First-principles data

Task: estimate the RPBE on rescaled r2SCAN geometries result for cleavage through a sheet of Ga on Cu sites in the (100) plane of Cu (Fm-3m) (3.92 Ga per nm² or 1 per 4 primitive cells of the plane, neutral cell, cut between atomic planes 1.79 Å apart) (remark: the same calculation in r2SCAN missed its lab check).
Answer: E_seg per Ga atom (bulk → relaxed cleavage surface, negative values weaken cohesion) -0.34 eV and relative change in relaxed work of separation with respect to the pure crystal -8.1 %